DFT results

amorphous 2:1:2 indium-gallium-zinc oxide, Ga atom (bonded to 4 O at 1.79 to 1.87 Å) (the lower in coupling of 2 such), quenched, defect-free, sample ID 4
functional: r2SCAN
remark: such values missed their lab check; a learned potential made the glass
⁷¹Ga quadrupolar coupling constant C_Q: -21.2 MHz
quadrupolar asymmetry: 0.02

InGaZnO₄ in a low-density amorphous state at 5.24 g/cm³, Zn atom (bonded to 4 O; 2.44 Å from the defect) at interstitial H (charge -1; as a hydroxyl; nearest metals Zn at 2.4 Å, In at 2.7 Å, Zn at 2.8 Å, In at 2.9 Å and In at 2.9 Å)
functional: r2SCAN
remark: such values missed their lab check; a learned potential made the glass; it may ionize in a larger cell; metals trap two of the electrons, and in HSE06 such forms are almost never as stable as charge +1
⁶⁷Zn quadrupolar coupling constant C_Q: 24.3 MHz
quadrupolar asymmetry: 0.66

interstitial N₂ in amorphous In-Ga-O (In:Ga = 1:1), charge 0, as an N2 molecule, with N bonded to In at 2.60 Å, and N bonded to Ga at 2.28 Å
functional: r2SCAN
remark: a learned potential made the glass
r(N–N): 1.092 angstrom
largest harmonic vibrational wavenumber with only the defect atoms free to move: 2412 cm⁻¹
average partial charge of that nitrogen from Bader analysis: -0.04 e

gas-phase ion-pair formation e⁻ + AsMe2(NHMe) → AsMe(NHMe)⁺ + CH3⁻ + e⁻
functional: PBE0-D3(BJ)//ωB97X-D3(BJ)
remark: not checked against measurements
thermochemical threshold at 0 K: 9.19 eV

magnesia (MgO), Fᵢ migration, path: the lowest for long-range travel, charge +1
functional: HSE06
remark: not checked against measurements
lowest eigenvalue of the saddle-point elastic dipole tensor relative to the orientation-averaged ground state (positive for lattice expansion): -6.7 eV
intermediate principal component of the activation elastic dipole, saddle point minus orientation-averaged ground state (positive if it expands the crystal): 1.0 eV
highest principal value of the activation elastic dipole tensor (saddle point minus orientation-averaged ground state, positive for expansion): 8.6 eV

bare Cu2O(111), ordered monolayer of the thiol C11H24S (R-SH → RS* + H*, R = undecyl, H* on a surface anion), 4.84 molecules per nm², 3 per cell
functional: rev-vdW-DF2
remark: this kind of calculation missed its lab check; a non-stoichiometric surface may be more stable; the molecules pull a cation off the surface, and may etch it
coating thickness t (highest atom of the surface before coating to highest atom of the monolayer, H ignored): 13.4 angstrom

gas-phase dissociation RhCp(N2)⁺ → Rh(N2) + Cp⁺
functional: ωB97M-V//ωB97X-D3(BJ)
remark: not checked against measurements
dissociation energy at 0 K: 4.87 eV

Si adatom overlayer on Ni/Si-terminated NiSi(111), periodic surface cell of 1.16 square nanometres
functional: optB88-vdW//rev-vdW-DF2
remark: not checked against measurements; at best metastable in rev-vdW-DF2
average formation energy per adsorbate at a coverage of 13.8 nm⁻², relative to gas-phase SiH₄ and H₂: -0.05 eV
average formation energy per adsorbate at a coverage of 15.5 nm⁻², relative to gas-phase SiH₄ and H₂: 0.05 eV

amorphous SiO2 with 4.1 OH per nm², etch step (*O)3Si(OH) + HF(g) + NH3(g) → (*O)2SiF(OH) + *OH + NH3(g) (HF breaking the Si-O back bond, with NH3 as the proton's relay), at a site where one Si atom starts bonded to O at 1.60, O at 1.63, O at 1.64, O at 1.64 Å, 1.45 nm² cell
functional: r²SCAN+rVV10
remark: not checked against measurements; one patch of a glass that a learned potential made; one site of one small amorphous model; the surface is metastable, as it has a lower form
total adsorption energy of both molecules before reaction, negative if bound: -1.83 eV
overall reaction energy, separated reactants to separated products: -0.92 eV
E_rxn at the best site found, isolated reactants to isolated products: -1.68 eV
reaction energy before product desorption, relative to the separated reactants: -1.64 eV

cubic indium(III) oxide, pair made of a H interstitial and an O self-interstitial, charge state +1
functional: r2SCAN
In Bader charge (one atom, 2.8 Å from the defect center): 1.93 e
O Bader charge (one atom, 3.0 Å from the defect center): -1.28 e
O Bader charge (one atom, 3.2 Å from the defect center): -1.28 e
average Bader charge of 2 O atoms 3.3 Å from the defect center: -1.28 e
In Bader charge (one atom, 3.4 Å from the defect center): 1.94 e
O Bader charge (one atom, 3.5 Å from the defect center): -1.28 e

the reaction cyclo[C(CHCH3)CHCHCHCHCH]* → cyclo[C(CHCH2)CHCHCHCHCH]* + H* on Mo(111)
functional: harmonic transition-state theory on rev-vdW-DF2
remark: this method missed its lab check on barriers
log10 of the forward rate coefficient in s⁻¹ at 200 °C: 10.6
log10 of the forward rate coefficient in s⁻¹ at 300 °C: 11.1
log10 of the forward rate coefficient in s⁻¹ at 400 °C: 11.4
log10 of the reverse reaction rate per site in s⁻¹ at unit coverages and 300 °C: 6.1

reconstructed fluorinated monoclinic ZrO₂(-111) surface bearing F, after adsorption of 1.5 HF/nm², in-plane supercell area: 1.33 nm2
functional: HSE06//r²SCAN+rVV10
E_VBM − E_vac for the upper half of the slab: -10.33 eV
LUMO level of the upper half of the slab relative to vacuum: -3.95 eV